Calculations on an O atom (bonded to 1 In, 2 Ga and 1 Zn; 2.51 Å from the defect) at an O vacancy holding one H (charge +1; as H on metal; the missing O was bonded to 2 In, 1 Ga and 1 Zn; nearest metals Ga at 1.8 Å, Zn at 2.1 Å, In at 2.2 Å, In at 2.5 Å and In at 3.4 Å) in amorphous In-Ga-Zn oxide (In:Ga:Zn = 3:2:1) with r2SCAN (remark: not checked against measurements; a learned potential made the glass; without the cell's charged background, about 0.2 eV higher per unit of positive charge; with the core hole its sign may differ) yield an initial-state O 1s binding-energy shift (relative to its element's mean in the defect-free film) of 0.60 eV and an initial-state O 1s binding-energy shift (relative to the same atom without the defect) of 0.19 eV.
With r2SCAN, we obtain for an O atom (bonded to 1 In, 1 Ga and 1 Zn; 3.58 Å from the defect) at interstitial H (charge -1; as a hydroxyl; nearest metals Ga at 2.5 Å, Zn at 2.5 Å, Ga at 2.5 Å, Ga at 2.5 Å and Ga at 2.7 Å) in amorphous InGaZnO_x (In/Ga/Zn molar ratio 1/4/1) (remark: not checked against measurements; a learned potential made the glass; metals trap two of the electrons, and in HSE06 such forms are almost never as stable as charge +1; includes a lasting rearrangement of the glass; without the cell's charged background, about 0.2 eV higher per unit of positive charge; with the core hole its sign may differ) an initial-state O 1s binding-energy shift (relative to its element's mean in the defect-free film) of -0.31 eV and an initial-state O 1s binding-energy shift (relative to the same atom without the defect) of -0.23 eV.